Calculated properties

zinc-blende BP [#216], Li interstitial, charge +1, no free-carrier scattering, 1e20 defects/cm³ by PBEsol (partly with r²SCAN force constants) + T-matrix and Boltzmann transport (remark: the same calculation in r2SCAN missed its lab check on dopants that give free carriers) => κL (300 K, massless defect, IFC perturbation only) 385 W/m-K
amorphous 1:3:6 indium-gallium-zinc oxide, O atom (bonded to 1 In, 1 Ga and 2 Zn at 1.86 to 2.35 Å), defect-free, quenched sample 1 by DFT-r2SCAN (remark: such values missed their lab check; a learned potential made the glass) => oxygen-17 quadrupolar coupling C_Q -2.85 MHz, quadrupolar asymmetry parameter ηQ 0.72